compound & space group & case & method & result & measured \\
\hline
wurtzite-stannite Cu$_{2}$MgSiS$_{4}$ & - & - & r²SCAN & mass density 3.43 g/cc; signed distance to the hull of all other phases (positive above) 2 meV atom⁻¹; cohesive energy 4.09 eV per atom & density 3.392 g/cm³ (orthorhombic, from X-ray cell) \\
BaBe2(BO3)F3 & P63 & - & r2SCAN+rVV10 & mass density 3.91 g/cc; signed distance to the hull of all other phases (positive above) 2 meV atom⁻¹; cohesive energy 6.16 eV per atom & - \\
Cu5InO4 & C2/c & - & r²SCAN & mass density 6.69 g/cc; signed distance to the hull of all other phases (positive above) 86 meV atom⁻¹; cohesive energy 4.09 eV per atom & - \\
MoN & Pm$\bar{3}$m, No. 221 & - & r²SCAN & mass density 7.98 g/cc; cohesive energy 5.65 eV per atom; total DOS at the Fermi energy 0.38 per eV per atom & MoN (phase not stated): density 9180 kg/m³ \\
Sc$_{2}$MnAlBi & P2/m, No. 10 & - & r2SCAN+rVV10 & mass density 5.78 g/cc; signed distance to the hull of all other phases (positive above) 167 meV atom⁻¹; cohesive energy 4.06 eV per atom; total DOS at the Fermi energy 0.51 per eV per atom & - \\
Y$_{2}$TaO$_{5}$ & C2/m, No. 12 & - & r²SCAN & mass density 6.71 g/cc; signed distance to the hull of all other phases (positive above) 58 meV atom⁻¹; cohesive energy 7.34 eV per atom & - \\
VMoC & P31m, No. 157 & - & r²SCAN & mass density 7.58 g/cc; signed distance to the hull of all other phases (positive above) 50 meV atom⁻¹; cohesive energy 6.35 eV per atom; total DOS at the Fermi energy 0.59 per eV per atom & - \\
Ga4Sn5O16 & C2/m & no spin & r2SCAN+rVV10 & mass density 6.45 g/cc; cohesive energy 4.98 eV per atom & - \\